Calculated properties

We ran r2SCAN+rVV10 on octafluorocyclobutane adsorbed on Ge(100)-(2×1), with one H on each dimer atom (associative (non-dissociative) adsorption at 0.78 nm⁻²) and found that its minimum nonbonded C(ads)···H(surf) distance is 2.77 Å.